Y2Si2O7 (Fd-3m) by GW (G₀W₀@r2SCAN) => computed electronic band gap 7.7 eV
cubic gallium antimonide by HSE06 => computed electronic band gap 0.8 eV; vs lab value: band gap 0.72 eV (sphalerite)